Computed values

We ran hybrid DFT (HSE06) on Ca2Mg2SeS3 [#38] and found that its average distance from Se to its 5 nearest neighbors is 2.735 Å.
We ran DFT (r2SCAN) on Ba2La2O2Se3 [#12] and found that its average distance from Se to its 5 nearest neighbors is 3.253 Å.
When In2Ge2Ga2Te5Se [Amm2] is calculated with DFT-PBEsol, the average distance from Se to its 5 nearest neighbors is 2.876 Å.
We ran DFT (r2SCAN) on Ac4N2TeSeI2 [Cm] and found that its average distance from Se to its 5 nearest neighbors is 3.227 Å and its average distance from Te to its 5 nearest neighbors is 3.319 Å.